First-principles data

| Compound | Symmetry | System | Functional | Remark | Result |
|---|---|---|---|---|---|
| anatase TiO2 | I41/amd | Bi on Ti's site, charge 0, spin 1/2, about D2d symmetry, nucleus: Ti with 6 O at 1.89 to 2.04 Å, 3.85 Å from the atom with the most spin, mean of 4 alike | DD-PBE0 on HSE06 geometries | this charge is never the stable one | isotropic ⁴⁷Ti hyperfine coupling a 0.46 MHz; axial ⁴⁷Ti hyperfine coupling b (A∥ = a + 2b) 0.45 MHz; quadrupole coupling eQVzz/h of ⁴⁷Ti -22.7 MHz; net spin on the atom (in its Voronoi cell) 0.019 electrons |
| HZO | Pc, no. 7 | lanthanum replacing hafnium adjacent to titanium replacing hafnium, polar orthorhombic phase, Hf and Zr in alternate (001) planes, charge 0, spin 1/2, about C1 symmetry, nucleus: Ti with 7 O at 1.86 to 2.40 Å, part of the defect, 2.16 Å from the atom with the most spin | DD-PBE0 on HSE06 geometries | transition-metal guests' couplings missed their lab check; a lower, rearranged state exists; much of the isotropic part may be the PAW potential's error; the orbital term is left out, and may be large | isotropic ⁴⁷Ti hyperfine coupling a 3.31 MHz |
| wurtzite aluminum nitride | P6₃mc, no. 186 | scandium replacing aluminum adjacent to titanium replacing aluminum, charge 0, spin 1/2, about Cs symmetry, nucleus: Ti with 4 N at 1.96 to 2.04 Å, part of the defect and with the most spin | PBEsol on HSE06 geometries | transition-metal guests' couplings missed their lab check; much of the isotropic part may be the PAW potential's error; the orbital term is left out, and may be large | isotropic ⁴⁷Ti hyperfine coupling a 24.7 MHz |
| antiferrodistortive strontium titanate | - | aluminum replacing titanium adjacent to fluorine replacing oxygen, charge +1, spin 1/2, on the O site with 4 Sr and 2 Ti at a mean 2.49 Å, about C1 symmetry, nucleus: Ti with 6 O at 1.85 to 2.18 Å, 2.18 Å from the atom with the most spin | HSE06 | some of the distortion may be the host's own | isotropic ⁴⁷Ti hyperfine coupling a 1.01 MHz; axial ⁴⁷Ti hyperfine coupling b (A∥ = a + 2b) -0.26 MHz; quadrupole coupling eQVzz/h of ⁴⁷Ti 21.7 MHz; field-gradient asymmetry η 0.43; net spin on the atom (in its Voronoi cell) -0.009 electrons; net d spin on the atom (in its PAW sphere) -0.009 electrons |
| zircon-type hafnium silicate | - | phosphorus replacing silicon adjacent to titanium replacing hafnium, charge -3, spin 1, about C1 symmetry, nucleus: Ti with 7 O at 2.10 to 2.44 Å, part of the defect and with the most spin | DD-PBE0 on HSE06 geometries | transition-metal guests' couplings missed their lab check; much of the isotropic part may be the PAW potential's error; the orbital term is left out, and may be large | isotropic ⁴⁷Ti hyperfine coupling a 41.6 MHz |
| beta-Ga2O3 | C2/m | Li on Ga's site next to Ti on Ga's site, charge +2, spin 3/2, on the Ga site with 4 O at a mean 1.84 Å and the Ga site with 6 O at a mean 2.00 Å, about Cs symmetry, nucleus: Ti with 6 O at 1.88 to 2.13 Å, part of the defect, 3.65 Å from the atom with the most spin | HSE06 | transition-metal guests' couplings missed their lab check; the ground state is unsure | isotropic ⁴⁷Ti hyperfine coupling a 0.04 MHz; axial ⁴⁷Ti hyperfine coupling b (A∥ = a + 2b) -0.04 MHz |